Calculated properties

When Cl_O in amorphous In-Ga-Zn-O (In:Ga:Zn = 2:3:1) (O site with d(O–Ga) = 1.83 Å and d(O–In) = 2.01, 2.33 Å in the defect-free cell) is calculated with HSE06 (relaxed in HSE06) (remark: a learned potential made the glass; not checked against measurements; one site in one model; the ion has left its site, so it's more like an interstitial near a neutral vacancy), the transition level below conduction band (+1/-1) is 0.01 eV. We ran r²SCAN+rVV10 on pseudomorphic Pd on clean Ti-terminated TiN(111) (remark: this method missed its lab check on wetting; the slab's magnetism may be an artefact) and found that its binding energy per atom of the first monolayer against free atoms (positive if bound) is 5.53 eV. When the dissociation of adsorbed CH3C(O)2CHC(CH)O into adsorbed CH3C(O)2CC(CH)O and H on Ru(10-15) is calculated with harmonic transition-state theory on rev-vdW-DF2 (remark: this method missed its lab check on barriers), the log10 of the forward rate constant in s⁻¹ (200 °C) is 9.1, the log10 of the forward rate constant in s⁻¹ (300 °C) is 9.8, the log10 of the forward rate constant in s⁻¹ (400 °C) is 10.3 and the log10 of the backward rate constant in s⁻¹ (300 °C, per site at unit coverages) is 5.9. We ran DFT-r2SCAN on La-doped wurtzite Al0.75Sc0.25N with La on 8.33% of cation sites ((0001) film, +3% epitaxial strain, one Al32Sc12La4N48 SQS supercell) (remark: the same calculation in r2SCAN+rVV10 missed its lab check) and found that its electromechanical coupling kt² is 25.3 %. When pseudomorphic Ir on V(110) (3 monolayers) is calculated with r²SCAN+rVV10 (remark: the slab's magnetism may be an artefact), the work function is 5.62 eV, the shortest distance from the first layer to substrate V is 2.55 Å, the Bader charge per atom of the first layer is -0.48 e, the magnitude of the top layer's Hirshfeld spin moment per atom is 0.12 μB and the top layer's d-band centre relative to the Fermi level is -2.37 eV. We ran optB88-vdW//rev-vdW-DF2 on the dissociation of adsorbed CH3NH2 into adsorbed CH2NH2 and H on Co(0001) (remark: not checked against measurements) and found that its reaction energy (each species adsorbed separately) is 0.20 eV. When a vacuum-separated HfO2 (111) slab containing 5 cation planes and constructed from the non-centrosymmetric orthorhombic structure (space group Pca2_1) (c as polar axis, F⁻ bound to the positive polar surface and F on O sites of the negative one, areal density 1 per 45 Å² each) is calculated with r²SCAN+rVV10 (remark: not checked against measurements), the mean bond length of O bound to 4 cations (at the polarization's positive face) is 2.17 Å and the mean Bader charge of O bound to 4 cations (at the polarization's positive face) is -1.35 e. We ran r²SCAN-D4//ωB97X-D3(BJ) on the gas-phase EI fragmentation pathway Cr(OH)2 + e⁻ → [Cr(OH)]⁺ + OH + 2e⁻ (remark: not checked against measurements) and found that its thermochemical threshold energy at 0 K is 11.88 eV. When an isolated neutral Co–Co atom pair (energies in the center-of-mass system, classical scattering by the repulsive branch of the lowest state identified) is calculated with scalar-relativistic PBE0 (remark: not checked against measurements), the momentum-transfer cross section (at 100 eV) is 3.04 Å², the momentum-transfer cross section (at 300 eV) is 1.90 Å², the momentum-transfer cross section (at 1000 eV) is 1.04 Å² and the momentum-transfer cross section (at 3000 eV) is 0.558 Å². When the reaction H(g) → H(surface) on H-covered bixbyite In2O3(111) (4.5 H/nm², initially bare) (1.78 nm² supercell) is calculated with RPBE//r²SCAN+rVV10 (remark: not checked against measurements; a rebuilt layer, which a real surface needn't reach; electrons probably enter the slab's conduction band, so it's sensitive to the cell and method), the mean reaction energy (from zero up to this coverage) is -2.53 eV. We ran harmonic transition-state theory on RPBE//rev-vdW-DF2 on the surface reaction TaBr2(a) → TaBr(a) + Br(a) on the N termination of ε-TaN(10-11) and found that its log10 of the forward rate constant in s⁻¹ (200 °C) is 11.5, its log10 of the forward rate constant in s⁻¹ (300 °C) is 11.7, its log10 of the forward rate constant in s⁻¹ (400 °C) is 11.8 and its log10 of the backward rate constant in s⁻¹ (300 °C, per site at unit coverages) is 8.0. When a surface Mg atom (bonded to 5 O; 2.2 Å below the adsorbate-free surface's top heavy atom) beside intact adsorbed SiH2Cl2 on bare, unpassivated (100) MgO (adsorption density 0.71 nm⁻²) is calculated with HSE06 ΔSCF on r²SCAN+rVV10 geometries (remark: its lab check passed, but had no case like this; its calibration, in a metal, may not carry over; a bond of the surface opens), the core-level Mg 2p3/2 binding energy (from the vacuum level of the adsorbate-free surface, calibrated to one measured line) is 53.64 eV. When the reaction F* + MoOCl4 → MoOFCl4* (bound by one of its O in the place of that F) on a-Al2O3 surface covered with fluorine at 7.2 atoms/nm² (surface cell area 1.11 nm², p = 10 Pa) is calculated with transition-state theory on HSE06-D3(BJ)//r²SCAN+rVV10 (remark: r2SCAN+rVV10 missed its lab check on sticking probabilities; includes a rearrangement of the surface; one patch of a glass that a learned potential made; the slab has a lower form; with estimated vibrations), the log10 of the rate constant of the reaction from the adsorbed state in s⁻¹ (250 °C) is 0.0. When the reaction Si-O + H2O → Si-OH + H-O of one molecule with one Si-O bond in SiO2 glass (scission of one 1.65 Å bond chosen for its low-energy product, with 4 O around the attacked silicon and 2 Si subtending 157° at the leaving oxygen) is calculated with r²SCAN+rVV10 (remark: not checked against measurements; a learned potential made the glass), the energy of the molecule beside the bond before it reacts (relative to the free gas and the empty glass) is -0.10 eV. When Ti migration by the vacancy mechanism in NiAl (space group Pm-3m) (on Ni's site, paired with a vacancy of Ni) is calculated with PBEsol on r²SCAN geometries (remark: the same calculation in r2SCAN missed its lab check; an upper bound), the activation energy of diffusion at a fixed vacancy concentration is 2.54 eV. We ran HISS on the point defect V_Zr in ordered Hf0.5Zr0.5O2 (space group Pc, no. 7) (net spin moment: 0 μB for charge -2, 1 μB for charge -3, metastable defect configuration for charge -2) (remark: a lower electronic state was found; one charge is never the lowest (negative U); from an extrapolated curve; such values missed their lab check) and found that its relaxation energy (charge -3, from the geometry of charge -2) is 5.21 eV.